Computed values

Crystal & System & Functional & Remark & Result \\
\hline
pristine W(110) & reaction RuCpEt(CO)2 → Ru(C5H5)(CO)2* + Et* (RuCpEt(CO)2 = dicarbonyl(cyclopentadienyl)(ethyl)ruthenium), simulation cell cross-section 1.13 nm² & r2SCAN+rVV10 & this method missed its lab check on barriers & activation barrier from the adsorbed state 0.52 eV; apparent barrier (transition state vs. separated reactants) -3.99 eV \\
α-quartz SiO$_{2}$(0001) with a silanol number of 9.7 OH/nm² (all geminal) & etch step (*O)2SiF2 + CHF3(g) → (*O)SiF3 + *OCHF2 (CHF3 breaking the Si-O back bond), supercell cross-section 1.44 nm² & rev-vdW-DF2//r2SCAN+rVV10 & r2SCAN+rVV10 missed its lab check on barriers & activation energy from the adsorbed state 2.84 eV; E(TS) − E(separated reactants) 2.55 eV; backward activation energy E$_{a}$,b 0.93 eV \\
2×1 reconstruction of the Si$_{0.5}$Ge$_{0.5}$ (100) surface terminated with one hydrogen per dimerized atom & reaction Si-H* + Ru(tmm)(CO)3 → Si-Ru(CO)3(tmm·H)* (Ru(tmm)(CO)3 = tricarbonyl(trimethylenemethane)ruthenium), simulation cell cross-section 1.22 nm² & rev-vdW-DF2//r2SCAN+rVV10 & r2SCAN+rVV10 missed its lab check on barriers; from a constrained structure, not a true saddle; one random arrangement of the alloy & activation barrier from the adsorbed state 1.60 eV; apparent barrier (transition state vs. separated reactants) 1.21 eV \\
pristine Ru(0001) & reaction CCTBA → Co2(CO)6* + C6H10* (CCTBA = dicobalt hexacarbonyl tert-butylacetylene), simulation cell cross-section 1.01 nm² & r2SCAN+rVV10 & this method missed its lab check on barriers; a higher saddle may lie on the way; crowded by its periodic images; the adsorbed molecule has a nearly broken bond; the saddle covers only part of the step; the saddle may be that of another motion & activation barrier from the adsorbed state 0.49 eV \\